Computed values

MgGeP2 (P-4m2, No. 115), -1.5% axial strain along [100] at fixed cross-section
functional: GGA-PBEsol
frequency of the lowest Γ-point optical mode (negative values denote imaginary frequencies): 84.67 1/cm

Fe2Co3Ge (P-3m1, No. 164), uniaxial strain ∥ [0001]: -2%
functional: MACE-MPA-0 (machine-learned potential)
frequency of the lowest Γ-point optical mode (negative values denote imaginary frequencies): 142.3 1/cm

NbNi4Ga (C2/m, No. 12), under biaxial strain of -2% in the (010) plane
functional: SevenNet-0 (machine-learned potential)
frequency of the lowest Γ-point optical mode (negative values denote imaginary frequencies): 109.0 1/cm

Mn2FeIn (F-43m, No. 216)
functional: r²SCAN
remark: not the ground state; doubtful
frequency of the lowest Γ-point optical mode (negative values denote imaginary frequencies): 143.3 1/cm

Cd3Hg2Se5 (R3m, No. 160), with the lattice vectors of Cd3Hg2S5
functional: Stillinger-Weber (force field)
frequency of the lowest Γ-point optical mode (negative values denote imaginary frequencies): 32.86 1/cm

BaCu2P4 (Fddd, No. 70)
functional: MACE-MPA-0 (machine-learned potential)
frequency of the lowest Γ-point optical mode (negative values denote imaginary frequencies): -41.14 1/cm

Y2BiSbS6 (Pm, No. 6)
functional: r²SCAN
frequency of the lowest Γ-point optical mode (negative values denote imaginary frequencies): 53.94 1/cm

LuNi4Au (F-43m, No. 216), with the lattice vectors of HfNi4Au
functional: GGA-PBEsol
frequency of the lowest Γ-point optical mode (negative values denote imaginary frequencies): 122.8 1/cm

CaPtCu2 (R3m)
functional: PET-OMat-S (machine-learned potential)
frequency of the lowest Γ-point optical mode (negative values denote imaginary frequencies): 66.92 1/cm

CdAs2 (I4122, No. 98), uniaxial strain ∥ [001]: -0.8%
functional: LDA
frequency of the lowest Γ-point optical mode (negative values denote imaginary frequencies): 48.22 1/cm

BaCaBO3F (P-6)
functional: r2SCAN+D3(BJ)-ATM
frequency of the lowest Γ-point optical mode (negative values denote imaginary frequencies): 109.4 1/cm
ε∞ (isotropic average): 2.807
n∞ (orientational average): 1.675
optical birefringence (extraordinary minus ordinary): -0.024

SrCuSeF (P4/nmm), -1% uniaxial strain along [110]
functional: HSE06
frequency of the lowest Γ-point optical mode (negative values denote imaginary frequencies): 62.53 1/cm